HSE06 predicts that the (110) face of K<sub>2</sub>PuCl<sub>6</sub> (C2/m) (5.9 Å film) has a magnetic moment per atom of 0.4 μB/atom.
PBEsol predicts that In<sub>2</sub>VFCl<sub>4</sub> (P4/mmm) has a magnetic moment per atom of 0.2 μB/atom.
LDA gives the (010) face of CaMn<sub>2</sub>Bi<sub>2</sub> (P2<sub>1</sub>/m) (4.0 Å film) (remark: not the ground state) a magnetic moment per atom of 1.7 μB/atom.
HSE06 predicts that the (010) face of V<sub>2</sub>TaNbO<sub>8</sub> (Immm) (9.8 Å film) has a magnetic moment per atom of 0.3 μB/atom.